clean amorphous InGaZnO4 surface, surface Ga atom (bonded to 4 O, and to I of the adsorbate; 1.8 Å below the adsorbate-free surface's top heavy atom) beside intact adsorbed SiH2I2, coverage 0.86 × 10¹⁴ cm⁻² / r2SCAN+rVV10 (remark: one small patch, and a learned potential made the glass; at best metastable, as a reacted form is lower) / smallest bonded Ga–O distance 1.83 Å / maximum Ga–O bond length 2.07 Å / Ga–I bond length to the adsorbate 2.87 Å
bare β-Ga2O3(010), surface Ga atom (bonded to 3 O, and to Cl of the adsorbate; 0.1 Å above the adsorbate-free surface's top heavy atom) beside the adsorbed product of the step MoO2Cl2 → MoO2Cl* + Cl*, coverage 0.73 per nm² / r2SCAN+rVV10 (remark: the surface is metastable, as it has a lower form; the product may have lower forms) / smallest bonded Ga–O distance 1.75 Å / maximum Ga–O bond length 1.92 Å / Ga–Cl bond length to the adsorbate 2.26 Å